PBEsol predicts that the (110) facet of Ta$_{8}$Rh intermetallic (I4/mmm) (13.6 Å slab) has a surface energy per unit area of 2.9 J/m2.
PET-OMat-S (machine-learned potential) gives the (100) facet of indium gallium phosphide In$_{3}$GaP$_{4}$ (I-42m) (5.8 Å slab) a surface energy per unit area of 0.7 J/m2.
r2SCAN gives the (110) facet of yttrium telluride Y$_{5}$Te (P4/mmm) (5.4 Å slab) a surface energy per unit area of 0.8 J/m2.
HSE06 gives the (100) surface of CaTl2Br4 (C2/m) (18.3 Å film) a surface energy per unit area of 0.1 J/m2.
r2SCAN gives the (100) facet of gadolinium cobalt aluminum germanide Gd$_{2}$CoAl$_{4}$Ge$_{2}$ (I4/mmm) (4.1 Å slab) (remark: doubtful: it includes the strain energy of another functional's geometry) a surface energy per unit area of 1.4 J/m2.
PBEsol gives the (001) surface of Ta3WRu2 (Imma) (13.4 Å film) a surface energy per unit area of 3.0 J/m2.
HSE06 predicts that the (010) surface of Pd3Ni2 (C2/c) (13.1 Å film) (remark: doubtful: it includes the strain energy of another functional's geometry) has a surface energy per unit area of 1.5 J/m2.
r2SCAN predicts that the (010) facet of lanthanum silver silicide La$_{2}$AgSi (P2$_{1}$/m) (8.8 Å slab) has a surface energy per unit area of 1.0 J/m2.